Relaxed structures from a DFT study of these cases:
- an O vacancy with added N near the interface of HfO2/SiO2 on Si(001)
- an O vacancy near the interface of HfO2/SiO2 on Si(001)

They can include metastable forms and reference structures, such as a clean host or a free molecule. Learned potentials proposed many of the starting structures, and made any amorphous part.

A periodic cell (H4Hf33NO129Si122, charge -1), relaxed in r2SCAN:
289
Lattice="10.8885 0 0 0 10.8885 0 1.0762 -0.3654 37.9438" pbc="T T T"
O 2.817 2.78 0.108
O 8.276 8.163 0.148
Si 9.433 9.306 0.231
Si 4.007 3.894 0.264
Si 1.566 1.773 0.404
Si 1.972 7.085 0.361
Si 4.058 9.431 0.376
Si 7.171 7.013 0.465
Si 7.484 1.839 0.55
Si 9.148 3.623 0.573
Si 0.205 8.188 1.516
Si 2.794 0.094 1.587
Si 5.643 2.823 1.627
Si 8.459 0.063 1.686
Si 3.005 5.508 1.698
Si 5.593 8.243 1.695
Si 0.067 2.815 1.822
Si 8.277 5.432 1.766
Si 4.229 1.429 2.947
Si 1.52 4.212 3.039
Si 9.741 6.846 2.971
Si 1.487 9.582 2.97
Si 6.987 9.627 3.003
Si 6.888 4.158 3.129
Si 4.308 6.863 3.099
Si 9.746 1.349 3.166
Si 5.584 0.079 4.349
Si 2.882 2.793 4.343
Si 8.35 8.224 4.328
Si 8.307 2.761 4.411
Si 0.173 5.544 4.411
Si 2.869 8.245 4.357
Si 0.214 0.004 4.465
Si 5.608 5.527 4.504
Si 6.927 1.423 5.745
Si 9.685 4.153 5.747
Si 4.233 9.607 5.734
Si 1.556 1.435 5.759
Si 4.2 4.144 5.761
Si 1.519 6.906 5.752
Si 7.008 6.909 5.776
Si 9.675 9.556 5.753
Si 2.894 0.084 7.13
Si 8.3 0.052 7.073
Si 5.583 2.797 7.097
Si 11.051 2.791 7.107
Si 2.86 5.531 7.101
Si 8.348 5.528 7.128
Si 11.031 8.221 7.121
Si 5.601 8.257 7.113
Si 9.647 1.421 8.431
Si 6.936 4.175 8.443
Si 4.254 1.456 8.486
Si 1.511 4.185 8.468
Si 4.225 6.878 8.466
Si 9.697 6.878 8.518
Si 1.491 9.597 8.455
Si 6.967 9.615 8.479
Si 10.972 0.037 9.793
Si 5.625 0.108 9.831
Si 8.286 2.803 9.776
Si 2.902 2.858 9.817
Si 5.591 5.525 9.83
Si 2.85 8.242 9.816
Si 11.063 5.521 9.873
Si 8.305 8.241 9.852
Si 1.477 1.449 11.019
Si 9.63 4.149 11.141
Si 4.254 9.601 11.118
Si 6.949 1.5 11.207
Si 6.927 6.885 11.206
Si 4.252 4.207 11.256
Si 1.516 6.908 11.253
Si 9.616 9.613 11.251
Si 2.857 0.128 12.328
Si 11.008 2.734 12.399
Si 8.295 5.501 12.53
Si 8.219 0.105 12.594
Si 5.613 2.839 12.634
Si 2.95 5.624 12.643
Si 10.977 8.23 12.611
Si 5.594 8.298 12.55
Si 1.48 4.127 13.684
Si 1.591 9.656 13.721
Si 4.137 1.417 13.807
Si 9.722 1.381 13.863
Si 6.987 4.205 14.031
Si 9.619 6.813 13.965
Si 6.798 9.733 14.028
Si 4.324 7.012 14.084
Si 2.543 2.578 14.998
Si 10.884 5.223 15.043
Si 0.483 0.253 15.131
Si 4.917 10.575 15.149
Si 8.705 3.009 15.162
Si 3.213 8.847 15.194
Si 6.116 6.017 15.339
N 7.712 9.117 15.252
O 1.473 1.482 15.587
Si 8.052 7.559 15.61
O 9.813 4.118 15.689
H 0.781 5.857 16.129
O 3.144 3.294 16.341
H 5.271 0.145 16.523
O 8.221 2.19 16.501
O 11.128 10.334 16.547
O 2.383 8.683 16.649
O 5.401 5.588 16.782
O 8.648 7.457 17.156
Si 1.17 9.386 17.489
Si 2.764 3.303 17.905
Si 7.987 2.682 18.016
O 6.671 3.621 17.959
O 1.244 3.862 18.122
Si 5.484 4.702 18.11
O 11.061 8.283 18.133
O 10.307 5.786 18.183
Si 9.78 7.303 18.273
O 2.846 1.815 18.534
O 9.397 3.335 18.537
O 4.004 4.16 18.542
Si 10.693 4.327 18.729
O 1.863 10.238 18.697
O 7.522 1.472 18.974
O 6.002 5.593 19.367
Si 2.133 0.736 19.49
O 9.068 7.572 19.744
O 0.684 1.367 19.922
O 6.805 10.012 20.004
Si 7.647 0.507 20.246
O 10.885 4.517 20.321
O 9.253 0.247 20.424
O 3.002 0.519 20.842
Si 6.452 5.142 20.848
Si 10.503 1.024 21.059
O 7.905 4.494 21.108
Si 9.264 7.909 21.305
Hf 6.091 8.736 21.302
O 5.352 4.097 21.469
O 6.446 6.597 21.589
O 10.398 8.921 21.648
O 7.186 1.152 21.653
O 3.318 5.706 21.682
Hf 9.781 4.403 21.866
O 4.235 8.175 21.914
O 10.082 2.353 21.967
O 1.625 7.665 22.142
O 7.915 8.493 22.115
O 2.897 3.095 22.159
Si 3.945 4.307 22.203
O 9.419 6.52 22.192
O 11.183 0.25 22.32
Si 3.082 7.138 22.38
O 5.499 10.2 22.571
Hf 3.178 0.994 22.749
Hf 0.771 9.197 23.131
O 11.344 4.772 23.187
O 2.67 9.914 23.284
Hf 7.627 6.575 23.389
Hf 6.641 0.799 23.523
O 4.945 1.88 23.558
O 1.657 1.779 23.761
O 3.891 4.528 23.868
O 6.513 4.939 23.855
Hf 10.497 1.493 23.963
O 8.465 1.924 24.044
O 8.906 4.807 24.014
O 3.397 7.147 24.058
O 5.93 7.553 24.102
Hf 4.508 9.141 24.124
Hf 1.894 3.786 24.2
Hf 10.475 6.001 24.747
O 11.526 7.788 24.662
O 10.688 10.549 24.73
O 8.779 7.421 24.826
O 6.266 10.107 24.898
Hf 7.55 3.549 25.043
Hf 5.078 5.863 25.009
O 3.758 0.293 25.078
O 11.045 3.017 25.274
O 6.611 1.626 25.546
O 1.419 5.438 25.496
Hf 4.573 2.148 25.698
O 2.759 2.973 25.93
O 5.625 3.958 25.97
Hf 2.203 7.279 26.022
O 3.754 8.733 26.03
O 6.74 6.229 26.347
O 3.8 5.981 26.529
O 8.639 9.737 26.534
O 9.836 5.963 26.629
Hf 8.334 7.551 26.805
Hf 10.56 10.382 26.792
Hf 6.861 10.617 26.758
O 1.488 0.735 26.857
O 8.032 3.72 26.934
O 1.318 9.083 26.875
Hf 3.059 10.438 26.902
O 9.953 1.411 27.044
Hf 0.975 2.675 27.172
O 4.718 0.877 27.362
O 6.516 8.797 27.564
Hf 6.543 4.883 27.915
O 10.008 7.92 28.031
O 1.986 6.876 28.083
O 7.291 1.102 28.202
O 10.423 3.874 28.215
O 2.264 3.765 28.336
Hf 8.91 2.455 28.389
O 4.926 3.666 28.502
Hf 3.419 5.437 28.513
O 8.062 6.138 28.567
Hf 9.994 5.818 28.757
O 5.257 6.372 28.865
O 2.807 9.689 28.872
O 10.652 10.304 28.877
Hf 0.871 8.481 28.981
Hf 5.616 1.852 29.209
O 0.947 1.834 29.353
O 7.325 3.431 29.413
Hf 5.776 8.316 29.391
O 5.427 10.475 29.677
O 3.743 1.488 29.903
O 11.102 6.908 30.118
Hf 2.37 2.946 30.212
O 9.305 1.852 30.287
O 2.913 5.094 30.394
O 7.397 8.198 30.36
Hf 3.618 10.347 30.529
Hf 10.918 0.46 30.591
O 9.554 4.645 30.733
O 4.417 8.457 30.896
O 0.947 9.338 30.889
O 5.862 2.48 31.243
Hf 7.943 3.222 31.4
O 1.957 0.838 31.608
O 1.062 3.663 31.663
Si 7.724 8.38 31.932
Si 10.586 4.486 31.957
O 3.509 3.358 32.075
O 7.074 4.908 32.059
Hf 11.177 7.846 32.137
O 9.183 7.81 32.186
O 9.893 0.064 32.282
O 2.402 7.193 32.26
O 7.477 9.923 32.322
Si 4.841 2.579 32.514
Hf 2.523 5.165 32.469
O 7.817 1.679 32.622
O 11.244 5.794 32.625
O 6.507 7.565 32.739
O 3.218 9.821 32.706
Si 8.419 0.222 32.927
O 4.269 1.097 32.889
O 4.725 5.924 32.939
Si 2.754 0.458 33
Hf 4.062 7.936 32.958
O 9.747 3.584 33.053
Si 6.376 5.914 33.078
O 5.445 3.31 33.839
O 11.191 8.722 33.912
O 1.919 0.769 34.309
O 2.435 5.196 34.428
O 7.183 5.818 34.49
O 8.257 0.059 34.551
Si 9.967 3.437 34.719
O 3.413 7.611 34.811
O 11.494 2.881 35.042
O 8.765 2.514 35.236
O 9.247 7.468 35.211
O 3.473 2.539 35.303
O 9.629 4.916 35.263
Si 10.74 8.148 35.345
Si 1.942 1.958 35.428
Si 5.1 2.8 35.368
Si 2.429 6.457 35.44
O 6.18 1.568 35.511
Si 8.476 6.063 35.458
Si 7.794 1.243 35.551
O 11.808 6.989 35.709
O 5.42 3.822 36.596
O 10.786 9.242 36.572
O 1.837 1.284 36.892
O 2.842 5.9 36.908
O 7.845 6.012 36.95
O 8.136 0.798 37.052
H 5.77 9.637 37.101
H 10.706 3.671 37.182
O 4.046 7.933 37.844

A periodic cell (H4Hf33NO129Si122, net moment 1 μB), relaxed in r2SCAN:
289
Lattice="10.8885 0 0 0 10.8885 0 1.0762 -0.3654 37.9438" pbc="T T T"
O 2.818 2.781 0.125
O 8.275 8.165 0.166
Si 9.434 9.306 0.228
Si 4.008 3.894 0.26
Si 1.564 1.774 0.399
Si 1.972 7.083 0.355
Si 4.058 9.432 0.374
Si 7.486 1.838 0.544
Si 7.17 7.011 0.462
Si 9.15 3.624 0.569
Si 0.205 8.185 1.513
Si 2.792 0.094 1.585
Si 5.644 2.822 1.623
Si 8.459 0.064 1.684
Si 3.005 5.508 1.696
Si 5.592 8.241 1.693
Si 0.066 2.813 1.821
Si 8.276 5.429 1.765
Si 4.23 1.427 2.942
Si 1.52 4.212 3.034
Si 9.741 6.844 2.967
Si 1.486 9.58 2.965
Si 6.987 9.625 2.997
Si 6.887 4.155 3.126
Si 4.307 6.863 3.096
Si 9.745 1.349 3.163
Si 5.583 0.077 4.344
Si 2.882 2.791 4.337
Si 8.349 8.222 4.323
Si 8.306 2.759 4.409
Si 0.171 5.542 4.406
Si 2.867 8.243 4.353
Si 0.213 0.001 4.46
Si 5.606 5.525 4.5
Si 6.926 1.419 5.74
Si 9.684 4.151 5.742
Si 1.516 6.904 5.746
Si 4.232 9.604 5.728
Si 9.673 9.555 5.747
Si 1.555 1.433 5.752
Si 4.199 4.142 5.755
Si 7.008 6.905 5.771
Si 2.894 0.081 7.124
Si 8.299 0.051 7.071
Si 5.58 2.792 7.091
Si 11.051 2.789 7.101
Si 2.856 5.527 7.094
Si 8.347 5.522 7.124
Si 11.027 8.22 7.115
Si 5.599 8.253 7.107
Si 9.648 1.421 8.427
Si 6.932 4.166 8.436
Si 1.487 9.598 8.446
Si 4.251 1.454 8.48
Si 1.509 4.18 8.462
Si 4.22 6.873 8.456
Si 9.696 6.874 8.511
Si 6.963 9.613 8.472
Si 10.977 0.043 9.79
Si 5.622 0.103 9.825
Si 8.283 2.797 9.777
Si 2.898 2.854 9.814
Si 5.581 5.512 9.818
Si 2.842 8.238 9.802
Si 8.303 8.237 9.843
Si 11.06 5.516 9.868
Si 1.486 1.445 11.028
Si 9.638 4.138 11.139
Si 4.242 9.597 11.101
Si 6.947 1.489 11.207
Si 1.522 6.896 11.243
Si 6.922 6.87 11.181
Si 9.622 9.607 11.234
Si 4.252 4.193 11.252
Si 2.866 0.123 12.338
Si 11.009 2.732 12.409
Si 8.278 5.49 12.522
Si 5.566 8.264 12.512
Si 8.246 0.107 12.584
Si 5.612 2.828 12.637
Si 2.947 5.61 12.639
Si 10.994 8.238 12.596
Si 1.474 4.13 13.695
Si 1.595 9.656 13.729
Si 4.151 1.404 13.825
Si 9.729 1.379 13.876
Si 9.623 6.811 13.918
Si 6.783 9.702 13.941
Si 6.993 4.187 14.032
Si 4.311 7.006 14.081
Si 2.549 2.576 15.02
Si 0.486 0.244 15.145
Si 10.874 5.234 15.068
N 7.734 9.024 15.138
Si 8.703 2.997 15.182
Si 3.211 8.84 15.208
Si 4.943 10.548 15.166
Si 6.077 5.978 15.337
O 1.481 1.47 15.588
Si 8.049 7.482 15.629
O 9.803 4.124 15.685
H 0.759 5.885 16.148
O 3.14 3.297 16.355
H 5.344 0.097 16.533
O 8.23 2.171 16.512
O 11.126 10.318 16.55
O 2.392 8.688 16.658
O 5.389 5.598 16.789
O 8.657 7.475 17.151
Si 1.174 9.384 17.509
Si 2.756 3.305 17.927
O 6.671 3.626 17.91
Si 7.98 2.679 18.029
O 1.236 3.873 18.121
Si 5.485 4.699 18.122
O 11.068 8.267 18.127
O 10.283 5.777 18.17
Si 9.782 7.299 18.293
O 2.836 1.815 18.54
O 9.393 3.332 18.534
O 4.004 4.162 18.545
Si 10.684 4.328 18.747
O 1.862 10.244 18.702
O 7.491 1.484 18.982
O 6.021 5.586 19.363
Si 2.129 0.739 19.514
O 9.057 7.581 19.74
O 0.677 1.367 19.928
O 6.792 10.017 20.003
Si 7.634 0.51 20.257
O 10.88 4.531 20.327
O 9.244 0.262 20.404
O 3.002 0.519 20.854
Si 6.459 5.15 20.859
Si 10.489 1.029 21.065
O 7.909 4.493 21.1
Si 9.261 7.92 21.308
Hf 6.085 8.753 21.326
O 5.353 4.109 21.467
O 6.458 6.612 21.581
O 10.411 8.922 21.619
O 7.185 1.152 21.664
O 3.317 5.71 21.679
Hf 9.778 4.409 21.887
O 4.229 8.179 21.895
O 10.076 2.362 21.965
O 1.622 7.666 22.142
O 7.921 8.514 22.118
O 2.908 3.095 22.16
Si 3.946 4.314 22.208
O 9.411 6.528 22.183
O 11.155 0.249 22.326
Si 3.081 7.143 22.377
O 5.478 10.22 22.58
Hf 3.191 0.997 22.771
Hf 0.766 9.197 23.131
O 11.347 4.779 23.188
O 2.66 9.915 23.285
Hf 7.63 6.592 23.399
Hf 6.641 0.806 23.542
O 4.952 1.898 23.572
O 1.654 1.78 23.754
O 6.517 4.954 23.849
O 3.89 4.54 23.868
Hf 10.494 1.494 23.973
O 8.464 1.933 24.044
O 8.909 4.815 24.009
O 3.4 7.159 24.054
O 5.929 7.57 24.091
Hf 4.499 9.152 24.136
Hf 1.895 3.789 24.203
O 11.527 7.789 24.662
O 10.687 10.55 24.733
Hf 10.479 6.004 24.758
O 8.786 7.429 24.83
O 6.265 10.113 24.904
Hf 7.548 3.558 25.044
Hf 5.08 5.873 25.007
O 3.758 0.299 25.069
O 11.047 3.024 25.274
O 1.424 5.441 25.499
O 6.617 1.632 25.556
Hf 4.578 2.157 25.712
O 2.76 2.975 25.928
O 5.626 3.967 25.961
Hf 2.203 7.283 26.026
O 3.755 8.74 26.035
O 6.744 6.232 26.34
O 3.803 5.989 26.528
O 8.637 9.742 26.538
O 9.838 5.964 26.635
Hf 8.335 7.558 26.813
Hf 10.558 10.386 26.797
Hf 6.858 10.617 26.769
O 1.487 0.74 26.855
O 8.033 3.725 26.934
O 1.317 9.086 26.875
Hf 3.056 10.444 26.906
O 9.953 1.416 27.043
Hf 0.974 2.679 27.177
O 4.718 0.873 27.362
O 6.521 8.792 27.567
Hf 6.544 4.888 27.915
O 10.008 7.922 28.034
O 1.987 6.879 28.084
O 7.292 1.103 28.207
O 10.422 3.877 28.218
O 2.267 3.766 28.336
Hf 8.91 2.459 28.391
O 4.929 3.661 28.489
Hf 3.418 5.439 28.513
O 8.06 6.144 28.567
Hf 9.992 5.82 28.763
O 5.258 6.369 28.865
O 2.804 9.695 28.871
O 10.652 10.307 28.879
Hf 0.871 8.484 28.983
Hf 5.618 1.855 29.212
O 0.948 1.836 29.352
O 7.326 3.436 29.414
Hf 5.779 8.314 29.395
O 5.428 10.471 29.673
O 3.746 1.489 29.906
O 11.103 6.911 30.121
Hf 2.371 2.947 30.214
O 9.305 1.856 30.289
O 2.918 5.095 30.394
O 7.399 8.196 30.365
Hf 3.62 10.347 30.528
Hf 10.919 0.463 30.593
O 9.554 4.649 30.736
O 4.417 8.456 30.897
O 0.949 9.341 30.89
O 5.865 2.482 31.244
Hf 7.945 3.225 31.401
O 1.959 0.842 31.609
O 1.064 3.668 31.662
Si 7.725 8.383 31.936
Si 10.588 4.49 31.958
O 3.51 3.36 32.077
O 7.076 4.91 32.063
Hf 11.178 7.848 32.136
O 9.184 7.814 32.195
O 9.894 0.066 32.284
O 2.403 7.196 32.262
O 7.476 9.927 32.323
Si 4.842 2.582 32.514
Hf 2.525 5.168 32.467
O 7.82 1.684 32.629
O 11.246 5.797 32.628
O 6.507 7.569 32.744
O 3.221 9.823 32.707
Si 8.421 0.225 32.926
O 4.271 1.101 32.896
O 4.726 5.926 32.942
Si 2.757 0.461 32.999
Hf 4.064 7.938 32.958
O 9.751 3.586 33.056
Si 6.376 5.917 33.079
O 5.446 3.313 33.841
O 11.197 8.721 33.916
O 1.922 0.771 34.311
O 2.434 5.194 34.429
O 7.184 5.82 34.493
O 8.26 0.06 34.552
Si 9.97 3.439 34.718
O 3.415 7.612 34.815
O 11.496 2.883 35.05
O 8.771 2.515 35.246
O 9.25 7.469 35.221
O 3.476 2.54 35.315
O 9.632 4.916 35.27
Si 10.745 8.146 35.344
Si 1.944 1.96 35.426
Si 5.102 2.801 35.366
Si 2.431 6.456 35.437
Si 7.797 1.245 35.548
O 6.183 1.571 35.518
Si 8.479 6.062 35.455
O 11.813 6.992 35.723
O 5.421 3.822 36.599
O 10.785 9.242 36.575
O 1.837 1.285 36.895
O 2.847 5.896 36.907
O 7.848 6.011 36.951
O 8.136 0.796 37.053
H 5.773 9.64 37.102
H 10.717 3.68 37.186
O 4.045 7.934 37.851

A periodic cell (H4Hf33NO129Si122, charge +1), relaxed in r2SCAN:
289
Lattice="10.8885 0 0 0 10.8885 0 1.0762 -0.3654 37.9438" pbc="T T T"
O 2.818 2.717 0.142
O 8.274 8.105 0.194
Si 9.427 9.25 0.246
Si 4.002 3.836 0.273
Si 1.555 1.717 0.394
Si 1.963 7.022 0.354
Si 4.055 9.371 0.389
Si 7.477 1.778 0.546
Si 7.163 6.953 0.47
Si 9.141 3.56 0.582
Si 0.199 8.119 1.522
Si 2.781 0.032 1.59
Si 5.635 2.754 1.635
Si 8.442 -0.002 1.696
Si 2.988 5.442 1.702
Si 5.583 8.172 1.708
Si 0.056 2.741 1.83
Si 8.264 5.363 1.774
Si 4.223 1.353 2.952
Si 1.513 4.135 3.043
Si 9.737 6.77 2.975
Si 1.481 9.51 2.973
Si 6.979 9.547 3.014
Si 6.882 4.083 3.138
Si 4.295 6.789 3.105
Si 9.736 1.276 3.174
Si 2.873 2.711 4.348
Si 8.341 8.136 4.336
Si 5.574 -0.003 4.357
Si 8.297 2.683 4.42
Si 0.161 5.459 4.416
Si 2.858 8.168 4.362
Si 5.593 5.447 4.508
Si 0.203 10.811 4.47
Si 4.227 9.519 5.742
Si 1.55 1.348 5.767
Si 6.92 1.336 5.753
Si 4.194 4.059 5.765
Si 9.681 4.063 5.757
Si 1.508 6.821 5.753
Si 7.004 6.808 5.788
Si 9.66 9.476 5.755
Si 2.886 -0.011 7.14
Si 8.299 -0.025 7.089
Si 5.567 2.7 7.102
Si 11.045 2.7 7.119
Si 2.852 5.444 7.099
Si 8.328 5.402 7.149
Si 11.002 8.125 7.112
Si 5.608 8.172 7.115
Si 1.461 9.497 8.439
Si 9.648 1.333 8.463
Si 4.246 1.366 8.499
Si 6.935 4.016 8.483
Si 1.509 4.094 8.468
Si 4.243 6.774 8.45
Si 9.667 6.778 8.51
Si 6.96 9.541 8.49
Si 10.979 -0.056 9.811
Si 2.888 2.76 9.827
Si 5.589 5.393 9.824
Si 2.842 8.14 9.755
Si 5.628 0.033 9.858
Si 8.266 2.635 9.873
Si 11.026 5.412 9.851
Si 8.29 8.153 9.85
Si 1.474 1.36 11.051
Si 4.179 9.549 11.059
Si 9.616 4.053 11.166
Si 1.536 6.778 11.166
Si 6.904 6.785 11.18
Si 4.279 4.063 11.263
Si 9.618 9.5 11.257
Si 6.955 1.292 11.379
Si 2.897 0.091 12.374
Si 10.937 2.585 12.42
Si 5.384 8.103 12.414
Si 8.297 5.461 12.543
Si 11.127 8.206 12.508
Si 2.874 5.441 12.567
Si 5.655 2.773 12.731
Si 8.215 10.662 12.802
Si 1.479 3.93 13.666
Si 1.586 9.653 13.749
Si 9.868 6.716 13.816
Si 4.236 1.286 13.913
Si 9.653 1.276 13.953
Si 4.066 6.915 13.994
Si 7.006 4.258 14.104
Si 6.598 9.168 14.065
Si 2.588 2.462 15.065
Si 10.99 5.104 15.073
N 6.961 7.678 15.102
Si 0.466 0.209 15.196
Si 8.684 2.985 15.222
Si 5.928 6.176 15.184
Si 3.151 8.779 15.225
Si 4.973 10.362 15.247
Si 8.58 7.607 15.524
O 1.504 1.387 15.662
O 9.832 4.091 15.681
H 0.868 5.785 16.135
O 3.115 3.315 16.339
H 5.365 -0.141 16.631
O 8.226 2.186 16.569
O 11.106 10.238 16.577
O 2.393 8.655 16.699
O 5.555 5.881 16.75
O 8.952 7.847 17.054
Si 1.256 9.447 17.574
O 6.671 3.774 17.795
Si 2.766 3.467 17.917
Si 7.953 2.806 18.049
Si 5.534 4.896 18.046
O 1.232 4.021 18.091
O 10.243 5.906 18.093
O 11.229 8.358 18.348
O 4.015 4.41 18.39
Si 9.903 7.452 18.358
O 9.377 3.472 18.507
O 2.891 2.035 18.64
O 1.997 10.431 18.613
Si 10.671 4.464 18.726
O 7.422 1.674 19.05
O 6.07 5.705 19.328
Si 2.183 0.884 19.531
O 9.04 7.694 19.712
O 0.693 1.432 19.907
O 6.775 10.138 19.988
O 9.238 0.385 20.332
Si 7.619 0.627 20.27
O 10.861 4.698 20.294
Si 6.468 5.255 20.839
O 3.029 0.601 20.866
Si 10.485 1.118 21.039
O 7.91 4.58 21.07
Si 9.245 8.023 21.302
Hf 6.071 8.867 21.325
O 5.345 4.217 21.417
O 6.467 6.716 21.56
O 10.418 9.004 21.578
O 7.21 1.221 21.701
O 3.303 5.792 21.655
O 10.083 2.462 21.924
Hf 9.775 4.501 21.88
O 4.225 8.258 21.858
O 2.93 3.166 22.148
O 1.619 7.751 22.118
O 7.915 8.629 22.105
Si 3.948 4.403 22.188
O 9.39 6.622 22.152
O 11.115 0.325 22.305
Si 3.078 7.227 22.357
O 5.449 10.32 22.586
Hf 3.222 1.071 22.793
Hf 0.761 9.274 23.116
O 11.352 4.855 23.167
O 2.65 9.991 23.278
Hf 7.624 6.679 23.392
Hf 6.647 0.875 23.575
O 4.971 1.988 23.596
O 1.654 1.848 23.725
O 3.891 4.634 23.844
O 6.521 5.036 23.823
Hf 10.494 1.567 23.957
O 8.47 2.014 24.038
O 8.913 4.891 23.976
O 3.399 7.246 24.033
O 5.926 7.65 24.078
Hf 4.489 9.23 24.143
Hf 1.904 3.859 24.188
O 11.526 7.857 24.642
O 10.689 10.624 24.718
Hf 10.48 6.07 24.753
O 8.791 7.494 24.822
O 6.271 10.171 24.906
Hf 7.551 3.634 25.032
Hf 5.082 5.945 24.994
O 3.767 0.363 25.059
O 11.054 3.093 25.256
O 1.429 5.507 25.482
O 6.633 1.693 25.57
Hf 4.59 2.22 25.74
O 2.768 3.037 25.903
O 5.63 4.034 25.93
Hf 2.203 7.345 26.015
O 3.758 8.801 26.035
O 6.753 6.281 26.323
O 3.803 6.051 26.51
O 8.646 9.793 26.536
O 9.841 6.014 26.625
Hf 6.861 -0.231 26.781
O 1.496 0.798 26.839
Hf 8.338 7.608 26.813
Hf 10.563 10.448 26.785
O 8.036 3.776 26.923
O 1.315 9.138 26.868
Hf 3.056 10.497 26.914
O 9.961 1.477 27.03
Hf 0.971 2.735 27.162
O 4.73 0.902 27.361
O 6.537 8.825 27.566
Hf 6.545 4.931 27.902
O 10.002 7.957 28.043
O 1.988 6.927 28.073
O 7.304 1.143 28.21
O 10.426 3.926 28.211
O 2.274 3.803 28.319
Hf 8.913 2.507 28.389
O 4.938 3.675 28.443
Hf 3.409 5.484 28.495
O 8.056 6.185 28.558
Hf 9.988 5.862 28.765
O 5.254 6.397 28.849
O 2.798 9.742 28.87
O 10.655 10.352 28.863
Hf 0.864 8.525 28.98
Hf 5.627 1.894 29.21
O 0.947 1.877 29.34
O 7.325 3.478 29.409
Hf 5.784 8.339 29.393
O 5.437 10.495 29.662
O 3.754 1.521 29.896
O 11.108 6.941 30.118
Hf 2.375 2.978 30.2
O 9.307 1.895 30.282
O 2.931 5.122 30.378
O 7.396 8.201 30.37
Hf 3.635 10.379 30.524
Hf 10.92 0.498 30.584
O 9.551 4.68 30.738
O 4.421 8.482 30.893
O 0.93 9.372 30.886
O 5.866 2.513 31.242
Hf 7.946 3.253 31.4
O 1.959 0.869 31.596
O 1.067 3.701 31.647
Si 7.721 8.402 31.939
Si 10.589 4.515 31.957
O 3.51 3.386 32.068
O 7.076 4.933 32.068
Hf 11.173 7.875 32.137
O 9.181 7.838 32.201
O 9.893 0.091 32.27
O 2.401 7.223 32.257
O 7.472 9.952 32.303
Si 4.839 2.605 32.51
Hf 2.526 5.194 32.452
O 7.819 1.708 32.625
O 11.244 5.823 32.627
O 3.216 9.844 32.699
O 6.507 7.592 32.756
Si 8.419 0.245 32.912
O 4.266 1.121 32.881
O 4.723 5.948 32.934
Si 2.751 0.481 32.987
Hf 4.06 7.96 32.96
O 9.761 3.598 33.054
Si 6.372 5.939 33.082
O 5.437 3.321 33.849
O 11.19 8.723 33.932
O 1.915 0.779 34.3
O 2.433 5.191 34.414
O 8.264 0.061 34.536
O 7.174 5.827 34.499
Si 9.971 3.437 34.715
O 3.412 7.609 34.818
O 11.496 2.884 35.062
O 8.777 2.509 35.249
O 9.244 7.459 35.239
O 3.474 2.529 35.328
O 9.628 4.909 35.276
Si 1.94 1.954 35.426
Si 5.1 2.79 35.367
Si 2.43 6.445 35.429
Si 10.741 8.131 35.353
Si 7.8 1.237 35.539
O 6.186 1.563 35.511
Si 8.472 6.051 35.458
O 11.813 6.979 35.727
O 5.416 3.788 36.622
O 10.778 9.21 36.603
O 1.831 1.258 36.889
O 2.841 5.86 36.896
O 8.133 0.768 37.043
O 7.839 5.976 36.956
H 5.779 9.58 37.124
H 10.71 3.617 37.2
O 4.042 7.874 37.871
